Calculated properties

Calculations on Ge<sub>26</sub>Se<sub>74</sub> glass (at.%) with r²SCAN+rVV10 (remark: a learned potential made the glass; this method failed its lab check; its conductivities tend to be low) yield a 600 K thermal conductivity by the Allen-Feldman (AF) method of 0.143 W/m-K.
Calculations on (Al<sub>2</sub>O<sub>3</sub>)<sub>0.639</sub>(GeO<sub>2</sub>)<sub>0.279</sub>(SiO<sub>2</sub>)<sub>0.082</sub> glass with r²SCAN+rVV10 (remark: a learned potential made the glass) yield a mass density (ρ) of 3.475 g/cc, an elastic modulus (E) of 142.381 GPa, an avg. CN of cations of 4.628, an average nearest-neighbor bond length of 1.806 Å and an energy of formation of -2.909 eV per atom.
With r²SCAN+rVV10, we obtain for In<sub>13</sub>Ge<sub>47</sub>Te<sub>40</sub> glass (at.%) (remark: a learned potential made the glass) a mass density (ρ) of 5.66 g/cc.
Calculations on Ge<sub>27</sub>As<sub>20</sub>Te<sub>53</sub> glass (at.%) with r²SCAN+rVV10 (remark: a learned potential made the glass) yield a harmonic specific heat at 500 K of 0.241 J/(g K) and a harmonic specific heat at 600 K of 0.242 J/(g K).
With r²SCAN+rVV10, we obtain for (HfO<sub>2</sub>)<sub>0.682</sub>(Al<sub>2</sub>O<sub>3</sub>)<sub>0.091</sub>(ZrO<sub>2</sub>)<sub>0.182</sub>(Ta<sub>2</sub>O<sub>5</sub>)<sub>0.045</sub> glass (remark: a learned potential made the glass) a high-frequency relative permittivity (ε<sub>∞</sub>) of 4.23 and a static dielectric constant κ of 20.2.
Calculations on amorphous Ge46Se49Te5 with r²SCAN+rVV10 (remark: a learned potential made the glass; this method failed its lab check; its conductivities tend to be low) yield a 100 K thermal conductivity by the Allen-Feldman (AF) method of 0.166 W/m-K, a 150 K thermal conductivity by the Allen-Feldman (AF) method of 0.178 W/m-K, a 200 K thermal conductivity by the Allen-Feldman (AF) method of 0.183 W/m-K, a 250 K thermal conductivity by the Allen-Feldman (AF) method of 0.186 W/m-K, a 400 K thermal conductivity by the Allen-Feldman (AF) method of 0.188 W/m-K and a 500 K thermal conductivity by the Allen-Feldman (AF) method of 0.189 W/m-K.
With DFT-HSE06, we obtain for Mn replacing Si (MnSi) in N<sub>57.14</sub>Si<sub>42.86</sub> glass (mean over sites) (remark: this method failed its lab check in oxides; a learned potential made the glass) a (+/0) CTL above the VBM of 0.27 eV, a (+/0) CTL below the CBM of 3.94 eV, a (0/-) CTL above the VBM of 1.12 eV, a (0/-) CTL below the CBM of 3.09 eV, a (-/2-) CTL above the VBM of 2.40 eV and a (-/2-) CTL below the CBM of 1.81 eV.
Calculations on Si<sub>37</sub>Te<sub>63</sub> glass (at.%) with r²SCAN+rVV10 (remark: a learned potential made the glass) yield a mass density (ρ) of 4.315 g/cc, an elastic modulus (E) of 19.171 GPa, a mean coordination of 2.757, an average nearest-neighbor bond length of 2.527 Å and an energy of formation of 0.022 eV per atom.